When ThNiRhAl₂ (P4/nmm) is calculated with LDA, the formation energy is -0.75 eV per atom.
We ran r2SCANh on Ag4O2N2S (Pna21) and found that its theoretical band gap is 1.75 eV.
When Hf$_7$N$_{16}$Sc$_8$W (No. 166) is calculated with r2SCAN, the shear modulus is 181 GPa and the Young's modulus is 437 GPa.
We ran LDA on Cu$_2$Mg$_3$ (No. 12) and found that its volume is 16.2 Å³ per atom.
We ran r2SCAN+rVV10 on Bi2NiO4 (P4/ncc) and found that its volume is 14.3 Å³ per atom.
We ran r2SCAN on Ir$_2$Si (No. 62) and found that its energy of the cheapest swap of two unlike atoms is 2.53 eV.
When the (0 4 1) face of Ga$_2$PtSc (No. 63) is calculated with r2SCAN, the surface energy is 1.47 J/m².
When the (001) surface of Ta15C13 (Immm) is calculated with r2SCAN, the work function is 3.26 eV.